First-principles data

Ag2Zn5Ga5 [C2/m] was studied in r2SCAN, where its optical reflectivity R at 450 nm equals 85 %, its optical reflectivity R at 550 nm equals 83 %, its optical reflectivity R at 633 nm equals 83 % and its optical reflectivity R at 650 nm equals 83 %. Ti<sub>2</sub>Mn<sub>2</sub>C<sub>3</sub> [C2/m] was studied in r2SCAN, where its density of states at the Fermi energy equals 0.075 per eV per atom. KAgMnBr<sub>5</sub> [C2/c] was studied in r²SCAN+U+rVV10, where its electric field gradient V<sub>zz</sub> at Mn equals 2.32 ×10²¹ V/m², its electric field gradient asymmetry η at the manganese nucleus equals 0.47, its Mn quadrupolar coupling magnitude equals 18.5 MHz and its max. NQR freq. (Mn) equals 5.33 MHz. LaY<sub>3</sub>Te<sub>4</sub> [Cmmm] was studied in r²SCAN+rVV10, where its optical dielectric constant (real part, 633 nm) equals -1.9 and its imaginary part of the dielectric function at 633 nm equals 3.4.